Computed values

GaWB (space group Cmcm) was studied in PET-MAD-S 1.6 (machine-learned potential), where its Hill shear modulus equals 147.9 GPa, its Hill-averaged Young's modulus equals 365.5 GPa, its highest phonon frequency at q = 0 for the cell used in the calculation equals 736.2 1/cm, its VRH Poisson's ratio equals 0.236, its v_L (polycrystal) equals 5.799 km s⁻¹ and its polycrystalline shear wave velocity equals 3.409 km s⁻¹.
AlGaAg₂S₄ (space group I-4) was studied in PET-OMAD-S (machine-learned potential), where its Hill shear modulus equals 19.46 GPa, its Hill-averaged Young's modulus equals 53.44 GPa, its second-order elastic constant C11 equals 89.57 GPa, its second-order elastic constant C12 equals 65.04 GPa, its second-order elastic constant C13 equals 59.95 GPa and its second-order elastic constant C33 equals 82.50 GPa.
ZnHgSiSe₄ (space group I-4) was studied in PET-OMAD-S (machine-learned potential), where its Hill shear modulus equals 20.22 GPa, its Hill-averaged Young's modulus equals 51.83 GPa, its second-order elastic constant C11 equals 64.61 GPa, its second-order elastic constant C12 equals 43.37 GPa, its second-order elastic constant C13 equals 25.46 GPa and its second-order elastic constant C33 equals 48.89 GPa.
WSeS (space group P-6m2) (2 + 2 superlattice) was studied in PBE+D3(BJ), where its Hill shear modulus equals 47.58 GPa, its Hill-averaged Young's modulus equals 113.6 GPa and its VRH Poisson's ratio equals 0.194.
Within MACE-MPA-0 (machine-learned potential), NaInO (space group P4/mmm) is found to have a Hill shear modulus of 37.91 GPa, a Hill-averaged Young's modulus of 94.33 GPa, a second-order elastic constant C11 of 86.03 GPa, a second-order elastic constant C12 of 39.71 GPa, a second-order elastic constant C13 of 22.75 GPa and a second-order elastic constant C33 of 251.0 GPa.
ZnCd₃S₂Te₂ (space group Pm) was studied in Stillinger-Weber (force field), where its Hill shear modulus equals 29.36 GPa, its Hill-averaged Young's modulus equals 75.25 GPa, its highest phonon frequency at q = 0 for the cell used in the calculation equals 397.3 1/cm, its VRH Poisson's ratio equals 0.282, its v_L (polycrystal) equals 4.237 km s⁻¹ and its polycrystalline shear wave velocity equals 2.336 km s⁻¹.
Within GFN1-xTB (tight binding), Ga₂Al₂P₂AsSb (space group Cm) (2 + 2 superlattice) is found to have a Hill shear modulus of 30.71 GPa, a Hill-averaged Young's modulus of 79.80 GPa and a highest phonon frequency at q = 0 for the cell used in the calculation of 405.8 1/cm.
Within PET-OMat-S+D3(BJ) (machine-learned potential), GaIn₃Te₂S₂ (space group P3m1) is found to have a Hill shear modulus of 14.55 GPa, a Hill-averaged Young's modulus of 37.39 GPa, a second-order elastic constant C11 of 63.81 GPa, a second-order elastic constant C12 of 21.42 GPa, a second-order elastic constant C13 of 13.91 GPa and a second-order elastic constant C33 of 41.95 GPa.
Nb₂CO (space group R-3m) was studied in MACE-MPA-0 (machine-learned potential), where its Hill shear modulus equals 44.80 GPa, its Hill-averaged Young's modulus equals 124.8 GPa, its second-order elastic constant C11 equals 262.2 GPa, its second-order elastic constant C12 equals 138.7 GPa, its second-order elastic constant C13 equals 162.7 GPa and its second-order elastic constant C33 equals 313.1 GPa.
Within PET-OMat-S (machine-learned potential), ordered Mg₀.₅Zn₀.₅Se (space group Pca2₁) (2 + 2 superlattice) is found to have a Hill shear modulus of 20.17 GPa, a Hill-averaged Young's modulus of 53.24 GPa, a VRH Poisson's ratio of 0.320, a v_L (polycrystal) of 4.327 km s⁻¹, a polycrystalline shear wave velocity of 2.227 km s⁻¹ and a θ_D^el of 253.0 K.
Within PET-OMAD-S (machine-learned potential), Ti₃Ta₃BSi₂ (space group P-62m) (1 + 1 superlattice) is found to have a Hill shear modulus of 94.79 GPa, a Hill-averaged Young's modulus of 240.1 GPa, a second-order elastic constant C11 of 318.2 GPa, a second-order elastic constant C12 of 123.0 GPa, a second-order elastic constant C13 of 107.2 GPa and a second-order elastic constant C33 of 245.4 GPa.
Within BLYP, InGaPAs (space group Pmm2) (1 + 1 superlattice) is found to have a Hill shear modulus of 32.57 GPa, a Hill-averaged Young's modulus of 80.03 GPa, a VRH Poisson's ratio of 0.229, an empirical-model Hv of 4.918 GPa, a v_L (polycrystal) of 4.518 km s⁻¹ and a polycrystalline shear wave velocity of 2.680 km s⁻¹.
Within PET-MAD-S 1.6+D3(BJ) (machine-learned potential), Zn₂GeSe₂S₂ (space group Fmm2) (1 + 1 superlattice) is found to have a Hill shear modulus of 26.27 GPa, a Hill-averaged Young's modulus of 66.23 GPa, a highest phonon frequency at q = 0 for the cell used in the calculation of 364.6 1/cm, a VRH Poisson's ratio of 0.261, a v_L (polycrystal) of 4.240 km s⁻¹ and a polycrystalline shear wave velocity of 2.412 km s⁻¹.
Within MACE-MPA-0+D3(BJ) (machine-learned potential), ordered Si₀.₅Ge₀.₅S₂ (space group Pbcm) (2 + 2 superlattice) is found to have a Hill shear modulus of 7.45 GPa, a Hill-averaged Young's modulus of 19.95 GPa and a VRH Poisson's ratio of 0.339.
Na₂Cs₂TeS (space group P2₁/m) (2 + 2 superlattice) was studied in DFT (PBE), where its Hill shear modulus equals 8.28 GPa, its Hill-averaged Young's modulus equals 21.21 GPa, its VRH Poisson's ratio equals 0.281, its v_L (polycrystal) equals 2.747 km s⁻¹, its polycrystalline shear wave velocity equals 1.515 km s⁻¹ and its θ_D^el equals 152.0 K.
Within MACE-MPA-0+D3(BJ) (machine-learned potential), Hf₂LaKO₆ (space group P4/mmm) is found to have a Hill shear modulus of 92.15 GPa, a Hill-averaged Young's modulus of 235.8 GPa, a second-order elastic constant C11 of 325.5 GPa, a second-order elastic constant C12 of 84.75 GPa, a second-order elastic constant C13 of 107.8 GPa and a second-order elastic constant C33 of 356.3 GPa.
Zn₂PBr (space group P3m1) was studied in PET-OMat-S+D3(BJ) (machine-learned potential), where its Hill shear modulus equals 12.04 GPa, its Hill-averaged Young's modulus equals 32.28 GPa, its second-order elastic constant C11 equals 93.44 GPa, its second-order elastic constant C12 equals 44.24 GPa, its second-order elastic constant C13 equals 8.39 GPa and its second-order elastic constant C33 equals 39.61 GPa.
Mo₂Ta₂CN (space group P2/m) was studied in PET-MAD-S 1.6 (machine-learned potential), where its Hill shear modulus equals 82.65 GPa, its Hill-averaged Young's modulus equals 224.3 GPa, its highest phonon frequency at q = 0 for the cell used in the calculation equals 668.0 1/cm, its VRH Poisson's ratio equals 0.357, its v_L (polycrystal) equals 5.469 km s⁻¹ and its polycrystalline shear wave velocity equals 2.577 km s⁻¹.
Co₂WMoTa₄ (space group P4/mmm) (1 + 1 superlattice) was studied in EAM (force field), where its Hill shear modulus equals 51.83 GPa and its Hill-averaged Young's modulus equals 140.8 GPa.
Within SevenNet-l3i5 (machine-learned potential), Ta2NbVC4 (space group P-6m2) (1 + 1 superlattice) is found to have a Hill shear modulus of 108.3 GPa, a Hill-averaged Young's modulus of 280.2 GPa, a second-order elastic constant C11 of 371.3 GPa, a second-order elastic constant C12 of 156.7 GPa, a second-order elastic constant C13 of 98.60 GPa and a second-order elastic constant C33 of 613.6 GPa.
Ni₃Co₃RuFe (space group P-4m2) (1 + 1 superlattice) was studied in PET-OMat-S (machine-learned potential), where its Hill shear modulus equals 87.27 GPa, its Hill-averaged Young's modulus equals 224.7 GPa, its second-order elastic constant C11 equals 236.1 GPa, its second-order elastic constant C12 equals 139.7 GPa, its second-order elastic constant C13 equals 146.7 GPa and its second-order elastic constant C33 equals 248.2 GPa.
Within GFN1-xTB (tight binding), Al2AsP (space group P4/mmm) (1 + 1 superlattice) is found to have a Hill shear modulus of 39.44 GPa, a Hill-averaged Young's modulus of 103.2 GPa, a VRH Poisson's ratio of 0.308, a v_L (polycrystal) of 5.986 km s⁻¹, a polycrystalline shear wave velocity of 3.154 km s⁻¹ and a θ_D^el of 410.4 K.
Zr2MoWGe4Si4 (space group Pmm2) (1 + 1 superlattice) was studied in PET-OMAD-S (machine-learned potential), where its Hill shear modulus equals 90.14 GPa, its Hill-averaged Young's modulus equals 225.5 GPa, its VRH Poisson's ratio equals 0.251, its v_L (polycrystal) equals 5.908 km s⁻¹, its polycrystalline shear wave velocity equals 3.407 km s⁻¹ and its θ_D^el equals 452.5 K.
ordered W₀.₅Mo₀.₅Ni₃ (space group P-6m2) was studied in MACE-MPA-0 (machine-learned potential), where its Hill shear modulus equals 88.46 GPa, its Hill-averaged Young's modulus equals 232.7 GPa, its second-order elastic constant C11 equals 330.1 GPa, its second-order elastic constant C12 equals 145.9 GPa, its second-order elastic constant C13 equals 140.5 GPa and its second-order elastic constant C33 equals 374.7 GPa.